Simulation summary

When one impact of a neutral 25 eV Ne atom on bare Si(100), with buckled dimers (p(2×2)) (incident along the normal, on a line that passes 1.79 Å from Si at the top and 0.84 Å from Si 1.4 Å below the top, slab at 0 K, depths below the host's highest atom, negative above it) is calculated with r²SCAN molecular dynamics (remark: one trajectory, not a mean), the slab KE at t = 25.1 fs is 2.37 eV, the slab KE at t = 28.5 fs is 4.30 eV, the slab KE at t = 50.1 fs is 9.62 eV, the slab KE at t = 87 fs is 7.05 eV, the slab KE at t = 128.5 fs is 5.11 eV and the slab KE at t = 167.9 fs is 7.41 eV.
When one impact of a neutral 5 eV F atom on fluorinated m-HfO2(-111) (18.3 F/nm²) (0° incidence (along the normal), aimed 0.1 Å from the top Hf atom, passing an F 1.8 Å above the top at 0.54 Å and an Hf at the top at 0.10 Å, slab temperature 0 K, depths from the uppermost host atom, positive into the slab) is calculated with r²SCAN molecular dynamics (remark: the total energy wasn't well conserved; one trajectory, not a mean), the slab KE at t = 73.8 fs is 1.54 eV, the slab KE at t = 92.6 fs is 1.54 eV, the slab KE at t = 121 fs is 2.65 eV, the slab KE at t = 148 fs is 2.21 eV, the slab KE at t = 190 fs is 2.68 eV and the slab KE at t = 229 fs is 2.35 eV.
We ran r²SCAN molecular dynamics on one impact of a neutral 35 eV Ar atom on pristine TiN(100) (incidence: normal, aim offset: 0.1 Å from center of widest top-layer gap, impact parameters: 1.40 Å (N, top) and 1.58 Å (N, top), slab: 0 K, depth origin: highest host atom (negative = above)) (remark: one trajectory, not a mean) and found that its slab KE at t = 234.7 fs is 9.34 eV.
When one impact of a neutral 50 eV Ar atom on (0001)-oriented beta-Si3N4 with 6.0 OH plus 6.0 NH per nm² of surface (normally incident, straight-line path 1.51 Å from one H at a height of 1.1 Å above the top and 0.44 Å from a second H at a height of 0.5 Å above the top, T_s = 0 K, depth positive into the host from its highest atom, negative above) is calculated with r²SCAN molecular dynamics (remark: one trajectory, not a mean), the slab KE at t = 0.8 fs is 0.00 eV, the slab KE at t = 5 fs is 0.00 eV, the slab KE at t = 9.2 fs is 0.01 eV, the slab KE at t = 13.4 fs is 0.61 eV, the slab KE at t = 18.4 fs is 7.36 eV and the slab KE at t = 24.9 fs is 20.24 eV.
We ran r²SCAN molecular dynamics on one impact of a neutral 5 eV H atom on slab of Si0.5Ge0.5(100)-(2×1) with one Cl at each end of every surface dimer (along the normal, straight-in line passing 0.53 Å from Cl (z = +2.0 Å) and 1.22 Å from Ge (z = 0), z from the top, slab at 0 K, depth convention positive below the host's highest atom) (remark: one trajectory, not a mean) and found that its slab KE at t = 68.5 fs is 0.06 eV.
We ran r²SCAN molecular dynamics on one impact of a neutral 5 eV F atom on free monolayer of h-BN (incident along the normal, aimed at a point 0.1 Å from the highest B atom, on a line that passes 0.10 Å from B at the top and 1.38 Å from N at the top, slab at 0 K, depths below the host's highest atom, negative above it) (remark: one trajectory, not a mean) and found that its slab KE at t = 1.2 fs is 0.00 eV, its slab KE at t = 9.7 fs is 0.02 eV, its slab KE at t = 18 fs is 0.17 eV, its slab KE at t = 26.5 fs is 0.91 eV, its slab KE at t = 32.4 fs is 4.12 eV and its slab KE at t = 54.7 fs is 2.29 eV.
We ran r²SCAN molecular dynamics on one impact of a neutral 5 eV H atom on bare a-InGaZnO4 (incident normal to the surface, aimed at a point 0.1 Å from the highest In atom, on a line 1.69 Å from O at the top and 0.10 Å from In 1.2 Å under the top, slab at 0 K, depths below the host's highest atom, with negative values above it) (remark: one trajectory, not a mean; a learned potential made the glass) and found that its slab KE at t = 12.4 fs is 0.24 eV, its slab KE at t = 14.5 fs is 0.22 eV, its slab KE at t = 16.6 fs is 0.19 eV and its slab KE at t = 57.9 fs is 0.11 eV.
When one impact of a neutral 25 eV Ar atom on initially bare W(110), after adding 14.2 O per nm² (incident along the normal, aimed at a point 0.1 Å from the highest W atom, on a line that passes 1.59 Å from O 1.2 Å above the top and 1.61 Å from O 1.2 Å above the top, slab at 0 K, depths below the host's highest atom, negative above it) is calculated with r²SCAN molecular dynamics (remark: one trajectory, not a mean), the slab KE at t = 1.2 fs is 0.00 eV, the slab KE at t = 7.1 fs is 0.00 eV, the slab KE at t = 13 fs is 0.02 eV, the slab KE at t = 19.1 fs is 0.44 eV, the slab KE at t = 27.2 fs is 3.70 eV and the slab KE at t = 30.4 fs is 5.21 eV.
When one impact of a neutral 25 eV Kr atom on rearranged form of amorphous SiO2 with F (incident along the normal, aimed at a point 0.1 Å from the highest Si atom, on a line that passes 0.89 Å from F 0.8 Å above the top and 0.10 Å from Si 0.4 Å below the top, slab at 0 K, depths below the host's highest atom, negative above it) is calculated with r²SCAN molecular dynamics (remark: the total energy wasn't well conserved; one trajectory, not a mean; a learned potential made the glass), the slab KE at t = 347.7 fs is 6.27 eV and the slab KE at t = 431.7 fs is 5.20 eV.